Computed values

Within HSE06, Pd substituting for Cd in zincblende cadmium(II) telluride (remark: spin-orbit coupling matters here, and is left out; less sure for a partly filled d or f shell; a charge may not be stable) is found to have a double acceptor level (−1/−2) above E<sub>v</sub> of 1.57 eV and a double acceptor level (−1/−2) below E<sub>c</sub> of 0.01 eV.